Simulation summary

[WC] beta-KBiS2(11-20) slab, 6.2 Å thick layer: electron affinity χ = 3.34 eV